Computed values

intermetallic HfRh2Pd (P4/mmm) was studied in DFT-HSE06, where its incompressibility equals 225 GPa.